DFT results

| formula | symmetry | case | theory | remark | highest phonon wavenumber at q = 0 (without LO–TO splitting) [cm-1] |
|---|---|---|---|---|---|
| Cd₅Hg₂S₆Se | Imm2 | - | HSE06 hybrid DFT | without LO-TO splitting | 290 |
| At₅Cs₂Li₃ | C2/m | ε_biax = +3.6% in the (100) plane, all other strains zero | DFT (PBEsol) | without LO-TO splitting | 279 |